First-principles data

Calculations on BaZrO3 (perovskite) ((001) film at +2% biaxial strain, space group Fmmm, pseudocubic axes a ≤ b, single domain at 0 K and fixed strain) with r2SCAN+rVV10 with PBEsol's Born charges and ε∞ (remark: not checked against measurements) yield a cross-plane relative permittivity ε_r from the D–E chord between ±1 MV/cm of 39.1, an out-of-plane ΔP at 1 MV/cm of 3.37 μC/cm2 and a stored energy density at an out-of-plane field of 1 MV/cm of 1.69 J/cm³.
Calculations on rutile TiO2 with 2 Al_Ti and 1 V_O per 16-f.u. cell (most stable configuration found, (110)-oriented film, +2% in-plane biaxial strain, Cm symmetry, axes of the ideal rutile cell, a ≤ b, monodomain, fixed strain, 0 K) with PBEsol (remark: the same calculation in r2SCAN+rVV10 missed its lab check; the rutile cell can't hold a distortion that may lower it; for one orientation of the dopants; the cell is polar, so this may be a frozen ferroelectric's response; undoped rutile TiO2 comes out much too soft) yield a cross-plane relative permittivity ε_r from the D–E chord between ±1 MV/cm of 51.8, an out-of-plane polarization change ΔP_⊥ under a field of 1 MV/cm applied in the stiffer sense of 4.47 μC/cm2 and a volumetric energy storage density (ESD) at 1 MV/cm across the film thickness in the stiffer bias polarity of 2.23 J/cm³.
With r2SCAN+rVV10 with PBEsol's Born charges and ε∞, we obtain for a rutile-type TiO2–ZrO2 superlattice with (001) interfaces (1 and 1 cation planes in turn, stress-free, space group Cmc21, the ideal rutile cell's axes a ≤ b, single domain at 0 K and fixed strain) (remark: this method missed its lab check; the cell is polar, so this may be a frozen ferroelectric's response; undoped rutile TiO2 comes out much too soft) a relative permittivity perpendicular to the layers, evaluated between ±1 MV/cm of 47.8, a polarization induced by 1 MV/cm (normal to the layers, in the stiffer sense) of 4.01 μC/cm², an energy density stored at 1 MV/cm (normal to the layers, in the stiffer sense) of 2.01 J/cm³, a polarization induced by 1 MV/cm (normal to the layers, in the softer sense) of 4.28 μC/cm² and an energy density stored at 1 MV/cm (normal to the layers, in the softer sense) of 1.54 J/cm³.
With r2SCAN+rVV10 with PBEsol's Born charges and ε∞, we obtain for the rutile modification of TiO2 ((111)-oriented film under +0.5% biaxial strain, space group C2/c, axes of the ideal rutile cell with a ≤ b, single domain, 0 K, constant strain) (remark: this method missed its lab check; its symmetry isn't settled; undoped rutile TiO2 comes out much too soft) a cross-plane relative permittivity ε_r from the D–E chord between ±1 MV/cm of 267, an out-of-plane ΔP at 1 MV/cm of 23.54 μC/cm2 and a stored energy density at an out-of-plane field of 1 MV/cm of 10.02 J/cm³.
With r2SCAN+rVV10 with PBEsol's Born charges and ε∞, we obtain for rutile TiO2 ((001) film clamped to the lattice of MoO2, space group I-4, the ideal rutile cell's axes a ≤ b, single domain at 0 K and fixed strain) (remark: this method missed its lab check; undoped rutile TiO2 comes out much too soft) a cross-plane relative permittivity ε_r from the D–E chord between ±1 MV/cm of 88.6, an out-of-plane ΔP at 1 MV/cm of 7.76 μC/cm2 and a stored energy density at an out-of-plane field of 1 MV/cm of 3.85 J/cm³.
With LDA, we obtain for SrTiO3 (perovskite) ((001) film clamped to the lattice of SrIrO3, space group Ima2, pseudocubic axes a ≤ b, single domain at 0 K and fixed strain) (remark: the same calculation in r2SCAN+rVV10 missed its lab check; the cell is polar, so this may be a frozen ferroelectric's response; its symmetry isn't settled; omits the quantum motion that keeps real SrTiO3 non-polar) a cross-plane relative permittivity ε_r from the D–E chord between ±1 MV/cm of 135, an out-of-plane ΔP at 1 MV/cm of 11.90 μC/cm2 and a stored energy density at an out-of-plane field of 1 MV/cm of 5.38 J/cm³.
With PBEsol, we obtain for the rutile modification of TiO2 ((001)-oriented film with 25% of the coherent strain on WO2, I-4 symmetry, axes of the ideal rutile cell, a ≤ b, monodomain at 0 K and fixed strain) (remark: the same calculation in r2SCAN+rVV10 missed its lab check; seems to include a switch that may be irreversible; undoped rutile TiO2 comes out much too soft) a cross-plane relative permittivity ε_r from the D–E chord between ±1 MV/cm of 510, an out-of-plane ΔP at 1 MV/cm of 44.99 μC/cm2 and a stored energy density at an out-of-plane field of 1 MV/cm of 19.59 J/cm³.
With LDA, we obtain for rutile-phase TiO2 containing 1 Sr in place of Ti and 2 F in place of O per 16 formula units (lowest-energy ordering found, stress-free lattice, symmetry P1, ideal rutile axes chosen so that a ≤ b, single domain, mechanically clamped response at 0 K) (remark: the same calculation in r2SCAN+rVV10 missed its lab check; the rutile cell can't hold a distortion that may lower it; the cell is polar, so this may be a frozen ferroelectric's response; undoped rutile TiO2 comes out much too soft) a dielectric constant along c between fields of ±1 MV/cm of 249, an electric polarisation induced by a 1 MV/cm field in the less polarisable sense of the c axis of 19.30 μC/cm2, a stored energy per unit volume at 1 MV/cm applied along c in the stiffer sense of 8.63 J/cm³, a P(1 MV/cm) − P(0) along c in the softer sense of 24.66 μC/cm2 and an ESD at 1 MV/cm (along c, softer polarity) of 10.99 J/cm³.
With r2SCAN+rVV10 with PBEsol's Born charges and ε∞, we obtain for the rutile modification of TiO2 ((101) film strained 25% of the way to the lattice of RhO2, space group P21/c, the ideal rutile cell's axes, single domain at 0 K and fixed strain) (remark: this method missed its lab check; undoped rutile TiO2 comes out much too soft) a cross-plane relative permittivity ε_r from the D–E chord between ±1 MV/cm of 265, an out-of-plane ΔP at 1 MV/cm of 23.39 μC/cm2 and a stored energy density at an out-of-plane field of 1 MV/cm of 10.13 J/cm³.
With LDA, we obtain for (Al, Nb) co-doped SrTiO3 perovskite (1 Al and 1 Nb on Ti sites per 8 f.u.) (lowest-energy configuration found, zero stress, space group Pm, pseudocubic axes a ≤ b ≤ c, single-domain response at 0 K and constant strain) (remark: the same calculation in r2SCAN+rVV10 missed its lab check; the cell is polar, so this may be a frozen ferroelectric's response; omits the quantum motion that keeps real SrTiO3 non-polar) a dielectric constant along c between fields of ±1 MV/cm of 126, a c-axis induced polarization at E = 1 MV/cm of 11.10 μC/cm2 and a W_st (1 MV/cm, E ∥ c) of 4.62 J/cm³.
Calculations on rutile TiO2 with 2 Al_Ti and 1 V_O per 8-f.u. cell (lowest-energy configuration found, (100) film under +2% biaxial strain, space group P1, ideal rutile axes, single domain, 0 K, constant strain) with PBEsol (remark: the same calculation in r2SCAN+rVV10 missed its lab check; the cell is polar, so this may be a frozen ferroelectric's response; undoped rutile TiO2 comes out much too soft) yield a cross-plane relative permittivity ε_r from the D–E chord between ±1 MV/cm of 28.6, an out-of-plane polarization change ΔP_⊥ under a field of 1 MV/cm applied in the stiffer sense of 2.41 μC/cm2 and a volumetric energy storage density (ESD) at 1 MV/cm across the film thickness in the stiffer bias polarity of 1.20 J/cm³.
With PBEsol, we obtain for Sn-alloyed CaTiO3 perovskite with 4 Sn on the Ti sublattice per 8 formula units (one SQS supercell relaxed to zero stress, P1 symmetry, a_pc ≤ b_pc ≤ c_pc, monodomain, fixed-strain response at T = 0 K) (remark: the same calculation in r2SCAN+rVV10 missed its lab check; the field probably drives it into or near another form; the cell is polar, so this may be a frozen ferroelectric's response; r2SCAN+rVV10 overestimates undoped CaTiO3's permittivity) a large-signal permittivity along a over ±1 MV/cm of 73.7, a P(1 MV/cm) − P(0) along a in the stiffer sense of 3.89 μC/cm2, a stored energy density at 1 MV/cm along a (stiffer field polarity) of 1.82 J/cm³, an induced polarization P_ind (1 MV/cm, E ∥ a, softer sense) of 8.99 μC/cm2 and a volumetric energy density on charging to 1 MV cm⁻¹ in the dielectrically softer sense along a of 4.47 J/cm³.
With PBEsol, we obtain for perovskite-phase SrTiO3 with 1 yttrium substituted for titanium and 1 hydrogen interstitial for every 4 formula units (lowest-energy configuration found, zero stress, space group P1, pseudocubic axes a ≤ b ≤ c, single-domain response at 0 K and constant strain) (remark: the same calculation in r2SCAN+rVV10 missed its lab check; the cell is polar, so this may be a frozen ferroelectric's response; omits the quantum motion that keeps real SrTiO3 non-polar) a large-signal permittivity along a over ±1 MV/cm of 76.6, a P(1 MV/cm) − P(0) along a in the stiffer sense of 5.91 μC/cm2, a stored energy density at 1 MV/cm along a (stiffer field polarity) of 2.78 J/cm³, an induced polarization P_ind (1 MV/cm, E ∥ a, softer sense) of 7.48 μC/cm2 and a volumetric energy density on charging to 1 MV cm⁻¹ in the dielectrically softer sense along a of 3.75 J/cm³.
Calculations on Ca2ZrO4 in the Ruddlesden-Popper structure ((001) film at -2% biaxial strain, space group Pbca, the ideal Ruddlesden-Popper cell's axes a ≤ b, single domain at 0 K and fixed strain) with PBEsol (remark: not checked against measurements) yield a cross-plane relative permittivity ε_r from the D–E chord between ±1 MV/cm of 16.7, an out-of-plane ΔP at 1 MV/cm of 1.39 μC/cm2 and a stored energy density at an out-of-plane field of 1 MV/cm of 0.69 J/cm³.
With LDA, we obtain for scandium- and chlorine-doped TiO2 anatase (2 Sc in place of titanium and 2 Cl in place of oxygen in 8 formula units) (most stable of the configurations tested, unstressed P1 structure, axes as in ideal anatase with a ≤ b, single-domain constant-strain values at 0 K) (remark: the same calculation in r2SCAN+rVV10 missed its lab check) an ε_r along b between E = −1 and +1 MV/cm of 33.2, a b-axis induced polarization at E = 1 MV/cm (stiffer bias polarity) of 2.85 μC/cm2, an energy storage density at 1 MV/cm along b, in the stiffer direction of 1.42 J/cm³, a field-induced polarization at 1 MV/cm along b in the softer sense of 2.86 μC/cm2 and an energy storage density at 1 MV/cm along b, in the softer direction of 1.42 J/cm³.
With LDA, we obtain for a (111) superlattice of rock-salt MgO and BeO (4 and 2 cation planes in turn, stress-free, space group Cm, pseudocubic axes a ≤ b ≤ c, single domain at 0 K and fixed strain) (remark: not checked against measurements; the rock-salt cell is partly reconstructed; functionals give different space groups; r2SCAN+rVV10 misses the rise in permittivity seen in real (Be,Mg)O films) a relative permittivity perpendicular to the layers, evaluated between ±1 MV/cm of 9.53, an out-of-plane polarisation induced by a field of 1 MV/cm of 0.76 μC/cm2 and an energy stored per unit volume at 1 MV/cm along the layer normal of 0.38 J/cm³.
Calculations on rutile TiO2 with 2 Al_Ti and 1 V_O per 8-f.u. cell (lowest arrangement found, (110) film strained 50% of the way to the lattice of MoO2, space group Cm, the ideal rutile cell's axes a ≤ b, single domain at 0 K and fixed strain) with LDA (remark: the same calculation in r2SCAN+rVV10 missed its lab check; the field probably drives it into or near another form; the cell is polar, so this may be a frozen ferroelectric's response; undoped rutile TiO2 comes out much too soft) yield a cross-plane relative permittivity ε_r from the D–E chord between ±1 MV/cm of 132, an out-of-plane polarization change ΔP_⊥ under a field of 1 MV/cm applied in the stiffer sense of 3.69 μC/cm2 and a volumetric energy storage density (ESD) at 1 MV/cm across the film thickness in the stiffer bias polarity of 1.73 J/cm³.
Calculations on perovskite SrTiO3 with 1 Ge for Ti in 8 formula units (stress-free, space group R3, pseudocubic axes a ≤ b ≤ c, single domain at 0 K and fixed strain) with PBEsol (remark: the same calculation in r2SCAN+rVV10 missed its lab check; functionals disagree on whether it's polar; seems to include a switch that may be irreversible; the cell is polar, so this may be a frozen ferroelectric's response; its symmetry isn't settled; omits the quantum motion that keeps real SrTiO3 non-polar) yield a dielectric constant along c between fields of ±1 MV/cm of 198, an electric polarisation induced by a 1 MV/cm field in the less polarisable sense of the c axis of 14.90 μC/cm2, a stored energy per unit volume at 1 MV/cm applied along c in the stiffer sense of 4.92 J/cm³, a P(1 MV/cm) − P(0) along c in the softer sense of 19.96 μC/cm2 and an ESD at 1 MV/cm (along c, softer polarity) of 4.74 J/cm³.
Calculations on the 8-formula-unit anatase TiO2 cell containing 1 substitutional Ga_Ti and 1 interstitial Li_i (most stable of the configurations tested, unstressed P222 structure, axes as in ideal anatase with a ≤ b, single-domain constant-strain values at 0 K) with r2SCAN+rVV10 with PBEsol's Born charges and ε∞ (remark: this method missed its lab check) yield an ε_r along b between E = −1 and +1 MV/cm of 68.7, a change in polarization along b on applying 1 MV/cm of 5.99 μC/cm2 and a stored energy density U under an electric field of 1 MV/cm along b of 2.89 J/cm³.
With r2SCAN+rVV10 with PBEsol's Born charges and ε∞, we obtain for CaHfO3 (perovskite) ((001) film, +1% epitaxial strain, P21/m phase, pseudocubic a ≤ b, monodomain, at constant strain and T = 0 K) (remark: not checked against measurements) a cross-plane relative permittivity ε_r from the D–E chord between ±1 MV/cm of 22.4, an out-of-plane ΔP at 1 MV/cm of 1.90 μC/cm2 and a stored energy density at an out-of-plane field of 1 MV/cm of 0.95 J/cm³.
With r2SCAN+rVV10 with PBEsol's Born charges and ε∞, we obtain for Ba2HfO4 in the Ruddlesden-Popper structure (single-domain (001) film, 0% epitaxial strain, I4/mmm phase, parent Ruddlesden-Popper axes a ≤ b, T = 0 K, fixed strain) (remark: not checked against measurements) a cross-plane relative permittivity ε_r from the D–E chord between ±1 MV/cm of 18.1, an out-of-plane ΔP at 1 MV/cm of 1.51 μC/cm2 and a stored energy density at an out-of-plane field of 1 MV/cm of 0.75 J/cm³.
With r2SCAN+rVV10 with PBEsol's Born charges and ε∞, we obtain for rock-salt MgO with 1 Be for Mg in 16 formula units ((001) film at +2% biaxial strain, space group Cm, pseudocubic axes a ≤ b, single domain at 0 K and fixed strain) (remark: not checked against measurements; r2SCAN+rVV10 misses the rise in permittivity seen in real (Be,Mg)O films) a cross-plane relative permittivity ε_r from the D–E chord between ±1 MV/cm of 8.56, an out-of-plane polarization change ΔP_⊥ under a field of 1 MV/cm applied in the stiffer sense of 0.67 μC/cm2 and a volumetric energy storage density (ESD) at 1 MV/cm across the film thickness in the stiffer bias polarity of 0.33 J/cm³.
With PBEsol, we obtain for Ba-alloyed SrTiO3 perovskite with 3 Ba on the Sr sublattice per 4 formula units (lowest arrangement found, (001) film at -1% biaxial strain, space group Pm, pseudocubic axes a ≤ b, single domain at 0 K and fixed strain) (remark: the same calculation in r2SCAN+rVV10 missed its lab check; functionals give different space groups; for one orientation of the dopants; the cell is polar, so this may be a frozen ferroelectric's response; omits the quantum motion that keeps real SrTiO3 non-polar) a cross-plane relative permittivity ε_r from the D–E chord between ±1 MV/cm of 38.7, an out-of-plane polarization change ΔP_⊥ under a field of 1 MV/cm applied in the stiffer sense of 3.11 μC/cm2 and a volumetric energy storage density (ESD) at 1 MV/cm across the film thickness in the stiffer bias polarity of 1.53 J/cm³.
Calculations on anatase TiO2:Sn (3 Sn_Ti per 8 f.u.) (one SQS supercell relaxed to zero stress, P2 symmetry, parent anatase axes, a ≤ b, clamped single-domain response at 0 K) with PBEsol (remark: the same calculation in r2SCAN+rVV10 missed its lab check) yield an ε_r along b between E = −1 and +1 MV/cm of 46.0, a b-axis induced polarization at E = 1 MV/cm (stiffer bias polarity) of 3.91 μC/cm2, an energy storage density at 1 MV/cm along b, in the stiffer direction of 1.85 J/cm³, a field-induced polarization at 1 MV/cm along b in the softer sense of 4.05 μC/cm2 and an energy storage density at 1 MV/cm along b, in the softer direction of 1.91 J/cm³.